{"compound": "hexagonal Laves phase YRu₂", "system": "(101̄0) face, 4.5 Å slab", "method": "MS1", "WF [eV]": 2.97}